First-principles data

r²SCAN+U gives V2OF4 (space group C2/c) (at 300 K) a lattice thermal conductivity κ$_L$ in the a direction of 7.7 W/(m K), a phonon thermal conductivity along b of 7.7 W/(m K) and a phonon thermal conductivity parallel to c of 10 W/(m K).

r²SCAN+U predicts that Sr2FeScO5 (space group Cmc21) (at 600 K) has a lattice heat conductivity of 2.3 W/(m K), a k$_L$ (no isotope scattering) of 2.3 W/(m K), a polycrystalline lattice thermal conductivity (100 nm grain size) of 2.1 W/(m K), a lattice thermal diffusivity of 0.80 mm²/s, a C$_V$ per unit volume of 2.93 MJ/(m³ K) and an anharmonic phonon linewidth as a percentage of phonon frequency (weighted by heat capacity) of 5.6.

r²SCAN+U predicts that TmCrTeO6 (space group P-31c) (at 300 K) has a lattice heat conductivity of 13 W/(m K), a k$_L$ (no isotope scattering) of 13 W/(m K), a polycrystalline lattice thermal conductivity (100 nm grain size) of 7.6 W/(m K), a lattice thermal diffusivity of 5.2 mm²/s, a C$_V$ per unit volume of 2.52 MJ/(m³ K) and an anharmonic phonon linewidth as a percentage of phonon frequency (weighted by heat capacity) of 0.74.

r²SCAN+U gives NiV(PO$_4$)$_2$ (space group P2$_1$/m) (at 600 K) a lattice heat conductivity of 4.9 W/(m K), a k$_L$ (no isotope scattering) of 4.9 W/(m K), a polycrystalline lattice thermal conductivity (100 nm grain size) of 3.7 W/(m K), a lattice thermal diffusivity of 1.5 mm²/s, a C$_V$ per unit volume of 3.22 MJ/(m³ K) and an anharmonic phonon linewidth as a percentage of phonon frequency (weighted by heat capacity) of 3.0.

r²SCAN+rVV10 predicts that I-Cu$_2$MoS$_4$ (space group I$\bar{4}$2m) (at 300 K) has a lattice thermal conductivity κ$_L$ in the a direction of 9.6 W/(m K), a phonon thermal conductivity along b of 9.6 W/(m K) and a phonon thermal conductivity parallel to c of 1.8 W/(m K).

DFT (r2SCAN) predicts that Ca$_4$GeP$_4$ (space group P4$_2$/nmc) (at 300 K) has a lattice thermal conductivity κ$_L$ in the a direction of 4.1 W/(m K), a phonon thermal conductivity along b of 4.1 W/(m K) and a phonon thermal conductivity parallel to c of 3.3 W/(m K).

DFT (r2SCAN) gives IrSiS (space group P2$_1$/c) (at 300 K) a lattice heat conductivity of 31 W/(m K), a k$_L$ (no isotope scattering) of 31 W/(m K), a polycrystalline lattice thermal conductivity (100 nm grain size) of 11 W/(m K), a lattice thermal diffusivity of 14 mm²/s, a C$_V$ per unit volume of 2.19 MJ/(m³ K) and an anharmonic phonon linewidth as a percentage of phonon frequency (weighted by heat capacity) of 0.38.

r²SCAN+U gives (VO)$_2$P$_2$O$_7$ (space group Pbcn) (at 300 K) a lattice thermal conductivity κ$_L$ in the a direction of 7.3 W/(m K), a phonon thermal conductivity along b of 8.0 W/(m K) and a phonon thermal conductivity parallel to c of 6.0 W/(m K).